WRu2Ir in Cmcm was studied in r²SCAN, where its cell parameter a equals 5.490 Å, its b equals 9.461 Å, its cell length c equals 4.358 Å, its crystallographic density Dx equals 16.97 g/cc, its average nearest-neighbor distance ⟨dNN⟩ equals 2.683 Å and its mean Ir–neighbor distance (12 nearest neighbors) equals 2.720 Å.
Within PET-OMAD-S (machine-learned potential), ScPt2Zn in P6_3/mmc is found to have a volume per atom of 17 Å^3/atom.
Experimentally, unstrained BaS (NaCl type, Fm-3m) has a band gap of 3.81 eV (single crystal, 2 K, indirect, X conduction band to Gamma valence band). barium monosulfide in R-3m (+0.8% biaxial strain in the (111) plane) was studied in GW (G0W0 from r2SCAN), where its calculated widest band gap in the vicinity of the Fermi level equals 3.355 eV and its calculated electronic gap between occupied and empty levels equals 3.355 eV.
The (100) facet of ordered TiTa0.5Nb0.5N2 in I4/mmm (8.6 Å slab) was studied in MACE-MPA-0 (machine-learned potential), where its E_surf equals 1.1 J/m^2.
Within mBEEF, a neutral Cs vacancy (10-fold site) in Cs3PdH5 in P4/mbm (supercell of 36 atoms) (remark: doubtful) is found to have a total magnetization of the cell of 1 Bohr magnetons.
Within HSE06, LaFeCN in P4/nmm is found to have a calculated electronic band gap of 0.0 eV.
Within PBEsol, Ti incorporated on the Ta sublattice (site 2 of 2) in ordered Ta0.8Nb0.2Ir in P4/mmm (1 of 16 replaced) is found to have an energy of substitution of -0.4 eV.
N incorporated on the C sublattice (next to 3 Ta and 3 Ti) in Ti2TaAlC2 in P-3m1 (1 of 16 replaced) was studied in HSE06, where its density of electronic states g(E) within roughly 0.4 eV on either side of the Fermi level equals 0.261 states/eV per atom.
Co3Ni in P-6m2 was studied in EAM (force field), where its volume per atom equals 11 Å^3/atom.
A neutral F vacancy (11-fold site) in Pb4F7I in Cmcm (24-atom cell) was studied in r²SCAN, where its mean outward relaxation of the nearest neighbours around the defect equals -0.048 Å and its maximum host-atom displacement equals 0.348 Å.
In incorporated on the Si sublattice in BeOsSi in I4mm (1 of 9 replaced) was studied in HSE06, where its calculated widest band gap in the vicinity of the Fermi level equals 0.992 eV and its calculated electronic gap between occupied and empty levels equals 0.000 eV.
Within SevenNet-l3i5 (machine-learned potential), the (001) surface of Zr2RhNi6 in C2/m (18.0 Å film) is found to have an E_surf of 1.6 J/m^2.
Within PBEsol, Cd incorporated on the Ga sublattice (next to 3 As and 1 Te) in Ga5As3Te3 in Pmm2 (1 of 15 replaced) is found to have a density of electronic states g(E) within roughly 0.4 eV on either side of the Fermi level of 0.125 states/eV per atom.
A (110) film of MnPtCuAl (approximately 11 Å thick) was studied in BEEF-vdW, where its density of electronic states g(E) within roughly 0.2 eV on either side of the Fermi level equals 0.444 states/eV per atom, its spin polarization near EF equals -13.87 % and its maximum site-projected spin moment equals 3.876 Bohr magnetons.
A neutral Na-on-Ni antisite in Na2NiSnO4 in P2/m (32-atom cell) was studied in HSE06, where its calculated widest band gap in the vicinity of the Fermi level equals 2.425 eV, its calculated electronic gap between occupied and empty levels equals 0.396 eV, its total magnetization of the cell equals 5 Bohr magnetons and its maximum site-projected spin moment equals 1.574 Bohr magnetons.
Within HSE06, the (10-10) facet of LaIrSn in P-62m (12.9 Å slab) is found to have a calculated electronic band gap of 0.0 eV.
Within HISS, a (100) film of FePd2Cu (~8 Å thick ({110} of the parent tetragonal lattice), outermost Cu replaced by Zn) is found to have a calculated electronic band gap of 0.0 eV.
Mg2Cd5S5Se2 in Cm was studied in PBEsol, where its calculated widest band gap in the vicinity of the Fermi level equals 1.185 eV and its calculated electronic gap between occupied and empty levels equals 1.185 eV.
Nb incorporated on the Ti sublattice in Heusler TiCu2Al (1 of 8 replaced) was studied in r²SCAN, where its cell parameter a equals 5.992 Å, its mean dopant-site bond length (CN = 8) equals 2.642 Å and its change in cell volume per atom equals 0.543 %.
The (010) facet of Ga3Al2N2Sb3 in Cm (5.7 Å slab) was studied in r²SCAN, where its average nearest-neighbor distance ⟨dNN⟩ equals 2.186 Å, its film thickness t from the outermost nuclear positions equals 4.950 Å and its minimum interatomic distance equals 1.825 Å.
A neutral Hg interstitial in CdHg3Zn2Te6 in Pm (24-atom cell, μi = μi(pure element)) was studied in HSE06 (remark: doubtful: it includes the strain energy of another functional's geometry), where its formation energy E_f equals 2.2 eV.
Hf substituting for Zr in Zr2GaN in P63/mmc (1 in 16) was studied in HSE06, where its density of electronic states g(E) within roughly 0.4 eV on either side of the Fermi level equals 0.293 states/eV per atom.
The (001) facet of MoNi2 in I4/mmm (5.4 Å slab) was studied in r²SCAN, where its density of electronic states g(E) within roughly 0.2 eV on either side of the Fermi level equals 0.921 states/eV per atom.
The (11-20) facet of FrOsF6 in R-3 (12.1 Å slab) was studied in r2SCAN+D3(BJ)-ATM, where its magnetic moment per atom equals 0.4 μ_B/atom.